Calculated properties

formula; symmetry; system; functional; result
ZrSnGeSiO8; P-1, #2; -; DFT (PBEsol); "volumetric mass density 5.839 g/cm3; mean distance to the closest neighbouring atom 1.858 Å; unit cell dimension a 4.607 Å; unit-cell edge length b 5.387 Å; unit cell dimension c 5.392 Å; Ge–neighbour distance averaged over the 6 closest atoms 1.922 Å"
Al2GaNP2 (11-20) surface; P3m1, #156; t_film = 3.6 Å; HSE03; ionisation energy 6.02 eV